Calculated properties

With RPBE, we obtain for Cl dopant at the fcc-Cu Σ19[1-10](331) STGB (one solute atom per 1.11 nm²) (remark: the same calculation in r2SCAN missed its lab check) an energy change on moving the solute from a substitutional site in bulk Cu to the most stable segregation site of -0.87 eV.